Simulation summary

Q: What does r2SCAN+U give for Ba3NiRu2O9 [P63/mmc] (at 300 K)?
A: The lattice thermal conductivity κ_L is 3.8 W m-1 K-1, the κ_lat without phonon-isotope scattering is 3.8 W m-1 K-1, the lattice contribution to the thermal conductivity with 100 nm grains is 2.8 W m-1 K-1, the phonon thermal diffusivity is 1.5 mm²/s, the isochoric heat capacity per unit volume is 2.49 MJ/(m³ K) and the heat-capacity-weighted mean anharmonic linewidth relative to frequency (%) is 1.8.

Task: estimate the r2SCAN result for orthorhombic BZBP (Ba3ZnB5O10(PO4)) [Pmn21, No. 31] (600 K).
Answer: κ_L along a 1.3 W m-1 K-1, b-direction phonon thermal conductivity k_ph 0.87 W m-1 K-1 and c-axis lattice thermal conductivity 1.1 W m-1 K-1

Task: estimate the r2SCAN+U+rVV10 result for tetragonal Sr2FeO3Br [P4/nmm, No. 129] (300 K).
Answer: κ_L along a 5.4 W m-1 K-1 and b-direction phonon thermal conductivity k_ph 5.4 W m-1 K-1

Q: What does r2SCAN give for orthorhombic tungsten hemicarbide (W2C) [Pbcn, No. 60] (600 K) (remark: metallic, and in good metals electrons carry most of the heat; by r2SCAN, their part is 22 W/(m K) at 300 K; the lattice part leaves out scattering by electrons, so may be too high)?
A: The κ_L along a is 7.4 W m-1 K-1, the b-direction phonon thermal conductivity k_ph is 8.3 W m-1 K-1 and the c-axis lattice thermal conductivity is 9.0 W m-1 K-1.

Q: What does r2SCAN give for weberite lead pyroantimonate [Ima2, No. 46] (600 K)?
A: The κ_L along a is 1.4 W m-1 K-1, the b-direction phonon thermal conductivity k_ph is 1.1 W m-1 K-1 and the c-axis lattice thermal conductivity is 1.1 W m-1 K-1.

Task: estimate the r2SCAN result for rhombohedral ZnGaPS [R3m, No. 160] (600 K).
Answer: κ_L along a 13 W m-1 K-1, b-direction phonon thermal conductivity k_ph 13 W m-1 K-1 and c-axis lattice thermal conductivity 14 W m-1 K-1

Q: What does r2SCAN give for GaTaO4 [C2/m] (at 300 K)?
A: The κ_L along a is 7.2 W m-1 K-1, the b-direction phonon thermal conductivity k_ph is 12 W m-1 K-1 and the c-axis lattice thermal conductivity is 8.1 W m-1 K-1.

Q: What does r2SCAN+rVV10 give for monoclinic ordered Bi2Te1.5Se1.5 [Cm, No. 8] (300 K)?
A: The κ_L along a is 0.61 W m-1 K-1, the b-direction phonon thermal conductivity k_ph is 2.1 W m-1 K-1 and the c-axis lattice thermal conductivity is 2.0 W m-1 K-1.

Q: What does r2SCAN give for rhombohedral KLi6TaO6 [R-3m, No. 166] (600 K)?
A: The κ_L along a is 3.5 W m-1 K-1, the b-direction phonon thermal conductivity k_ph is 3.5 W m-1 K-1 and the c-axis lattice thermal conductivity is 3.7 W m-1 K-1.

Q: What does r2SCAN give for tetragonal Zn2GeSe4 [I-42m, No. 121] (300 K)?
A: The lattice thermal conductivity κ_L is 6.8 W m-1 K-1, the κ_lat without phonon-isotope scattering is 7.1 W m-1 K-1, the lattice contribution to the thermal conductivity with 100 nm grains is 3.5 W m-1 K-1, the phonon thermal diffusivity is 4.3 mm²/s, the isochoric heat capacity per unit volume is 1.60 MJ/(m³ K) and the heat-capacity-weighted mean anharmonic linewidth relative to frequency (%) is 0.95.

Q: What does r2SCAN+rVV10 give for wurtzite indium monophosphide (600 K)?
A: The lattice thermal conductivity κ_L is 21 W m-1 K-1, the κ_lat without phonon-isotope scattering is 21 W m-1 K-1, the lattice contribution to the thermal conductivity with 100 nm grains is 8.3 W m-1 K-1, the phonon thermal diffusivity is 13 mm²/s, the isochoric heat capacity per unit volume is 1.58 MJ/(m³ K) and the heat-capacity-weighted mean anharmonic linewidth relative to frequency (%) is 0.80.

Q: What does r2SCAN+U give for monoclinic YCoF5 [C2/c, No. 15] (300 K)?
A: The lattice thermal conductivity κ_L is 2.9 W m-1 K-1, the κ_lat without phonon-isotope scattering is 2.9 W m-1 K-1, the lattice contribution to the thermal conductivity with 100 nm grains is 2.6 W m-1 K-1, the phonon thermal diffusivity is 1.2 mm²/s, the isochoric heat capacity per unit volume is 2.44 MJ/(m³ K) and the heat-capacity-weighted mean anharmonic linewidth relative to frequency (%) is 5.8.

Q: What does r2SCAN+U give for cubic Ba4MnSn3O12 [Im-3m, No. 229] (600 K)?
A: The lattice thermal conductivity κ_L is 3.2 W m-1 K-1, the κ_lat without phonon-isotope scattering is 3.3 W m-1 K-1, the lattice contribution to the thermal conductivity with 100 nm grains is 2.7 W m-1 K-1, the phonon thermal diffusivity is 1.1 mm²/s, the isochoric heat capacity per unit volume is 2.90 MJ/(m³ K) and the heat-capacity-weighted mean anharmonic linewidth relative to frequency (%) is 5.0.

Task: estimate the r2SCAN+U result for rhombohedral MgZnMn2O6 [R3, No. 146] (300 K).
Answer: κ_L along a 13 W m-1 K-1, b-direction phonon thermal conductivity k_ph 13 W m-1 K-1 and c-axis lattice thermal conductivity 8.8 W m-1 K-1

Task: estimate the r2SCAN result for tetragonal CuMg2AlSe4 [I-42m, No. 121] (300 K).
Answer: κ_L along a 5.4 W m-1 K-1, b-direction phonon thermal conductivity k_ph 5.4 W m-1 K-1 and c-axis lattice thermal conductivity 5.6 W m-1 K-1

Task: estimate the r2SCAN result for trigonal SrRuSbO6 [P312, No. 149] (300 K).
Answer: lattice thermal conductivity κ_L 8.0 W m-1 K-1, κ_lat without phonon-isotope scattering 8.1 W m-1 K-1, lattice contribution to the thermal conductivity with 100 nm grains 5.5 W m-1 K-1, phonon thermal diffusivity 3.6 mm²/s, isochoric heat capacity per unit volume 2.19 MJ/(m³ K) and heat-capacity-weighted mean anharmonic linewidth relative to frequency (%) 1.2

Q: What does r2SCAN give for barium bromapatite (Ba5(PO4)3Br) (300 K)?
A: The lattice thermal conductivity κ_L is 1.1 W m-1 K-1, the κ_lat without phonon-isotope scattering is 1.1 W m-1 K-1, the lattice contribution to the thermal conductivity with 100 nm grains is 0.90 W m-1 K-1, the phonon thermal diffusivity is 0.59 mm²/s, the isochoric heat capacity per unit volume is 1.79 MJ/(m³ K) and the heat-capacity-weighted mean anharmonic linewidth relative to frequency (%) is 5.1.

Task: estimate the r2SCAN+rVV10 result for tetragonal silicon(IV) selenide (SiSe2) [I-42d, No. 122] (600 K).
Answer: κ_L along a 3.0 W m-1 K-1, b-direction phonon thermal conductivity k_ph 3.0 W m-1 K-1 and c-axis lattice thermal conductivity 3.6 W m-1 K-1

Q: What does r2SCAN give for hexagonal lutetium scandium oxide (LuScO3) [P63cm, No. 185] (600 K)?
A: The lattice thermal conductivity κ_L is 4.7 W m-1 K-1, the κ_lat without phonon-isotope scattering is 4.8 W m-1 K-1, the lattice contribution to the thermal conductivity with 100 nm grains is 3.4 W m-1 K-1, the phonon thermal diffusivity is 1.6 mm²/s, the isochoric heat capacity per unit volume is 3.00 MJ/(m³ K) and the heat-capacity-weighted mean anharmonic linewidth relative to frequency (%) is 4.3.

Q: What does r2SCAN give for KY3F10-type KYb3F10 (600 K)?
A: The lattice thermal conductivity κ_L is 1.7 W m-1 K-1, the κ_lat without phonon-isotope scattering is 1.7 W m-1 K-1, the lattice contribution to the thermal conductivity with 100 nm grains is 1.5 W m-1 K-1, the phonon thermal diffusivity is 0.56 mm²/s, the isochoric heat capacity per unit volume is 3.03 MJ/(m³ K) and the heat-capacity-weighted mean anharmonic linewidth relative to frequency (%) is 8.0.

Q: What does r2SCAN give for La3AgSiS7 [P63] (at 600 K)?
A: The κ_L along a is 0.88 W m-1 K-1, the b-direction phonon thermal conductivity k_ph is 0.88 W m-1 K-1 and the c-axis lattice thermal conductivity is 1.8 W m-1 K-1.

Task: estimate the r2SCAN result for GaAlO3 [Pna21] (at 600 K).
Answer: κ_L along a 2.2 W m-1 K-1, b-direction phonon thermal conductivity k_ph 1.9 W m-1 K-1 and c-axis lattice thermal conductivity 1.8 W m-1 K-1

Q: What does r2SCAN give for wurtzite beryllium monosulfide (600 K)?
A: The κ_L along a is 49 W m-1 K-1, the b-direction phonon thermal conductivity k_ph is 49 W m-1 K-1 and the c-axis lattice thermal conductivity is 48 W m-1 K-1.

Q: What does r2SCAN+rVV10 give for tetragonal MgSnSb2 [I-42d, No. 122] (600 K)?
A: The κ_L along a is 3.3 W m-1 K-1, the b-direction phonon thermal conductivity k_ph is 3.3 W m-1 K-1 and the c-axis lattice thermal conductivity is 3.4 W m-1 K-1.

Q: What does r2SCAN give for Cs3Ga2F9 [P63/mmc] (at 300 K)?
A: The κ_L along a is 0.85 W m-1 K-1, the b-direction phonon thermal conductivity k_ph is 0.85 W m-1 K-1 and the c-axis lattice thermal conductivity is 1.0 W m-1 K-1.

Q: What does r2SCAN give for tetragonal CaMg2SbN [P4/mmm, No. 123] (300 K)?
A: The lattice thermal conductivity κ_L is 5.6 W m-1 K-1, the κ_lat without phonon-isotope scattering is 5.7 W m-1 K-1, the lattice contribution to the thermal conductivity with 100 nm grains is 4.2 W m-1 K-1, the phonon thermal diffusivity is 2.8 mm²/s, the isochoric heat capacity per unit volume is 1.97 MJ/(m³ K) and the heat-capacity-weighted mean anharmonic linewidth relative to frequency (%) is 2.6.

Task: estimate the r2SCAN result for BaMgPF [P4/nmm] (at 600 K).
Answer: κ_L along a 3.4 W m-1 K-1, b-direction phonon thermal conductivity k_ph 3.4 W m-1 K-1 and c-axis lattice thermal conductivity 1.5 W m-1 K-1

Q: What does r2SCAN give for LiLaO2 [P21/c] (at 300 K)?
A: The κ_L along a is 2.8 W m-1 K-1, the b-direction phonon thermal conductivity k_ph is 2.4 W m-1 K-1 and the c-axis lattice thermal conductivity is 2.6 W m-1 K-1.

Q: What does r2SCAN give for monoclinic FeAsP [P21/c, No. 14] (300 K)?
A: The lattice thermal conductivity κ_L is 32 W m-1 K-1, the κ_lat without phonon-isotope scattering is 33 W m-1 K-1, the lattice contribution to the thermal conductivity with 100 nm grains is 17 W m-1 K-1, the phonon thermal diffusivity is 13 mm²/s, the isochoric heat capacity per unit volume is 2.57 MJ/(m³ K) and the heat-capacity-weighted mean anharmonic linewidth relative to frequency (%) is 0.26.

Task: estimate the r2SCAN result for Ca3Si9B36C [R3m] (at 600 K).
Answer: κ_L along a 15 W m-1 K-1, b-direction phonon thermal conductivity k_ph 15 W m-1 K-1 and c-axis lattice thermal conductivity 14 W m-1 K-1

Q: What does r2SCAN give for tetragonal Na4NpO5 [I4/m, No. 87] (300 K)?
A: The lattice thermal conductivity κ_L is 6.2 W m-1 K-1, the κ_lat without phonon-isotope scattering is 6.2 W m-1 K-1, the lattice contribution to the thermal conductivity with 100 nm grains is 3.7 W m-1 K-1, the phonon thermal diffusivity is 2.3 mm²/s, the isochoric heat capacity per unit volume is 2.69 MJ/(m³ K) and the heat-capacity-weighted mean anharmonic linewidth relative to frequency (%) is 2.9.

Q: What does r2SCAN give for trigonal Zn3MnS4 [P3m1, No. 156] (300 K)?
A: The κ_L along a is 23 W m-1 K-1, the b-direction phonon thermal conductivity k_ph is 23 W m-1 K-1 and the c-axis lattice thermal conductivity is 19 W m-1 K-1.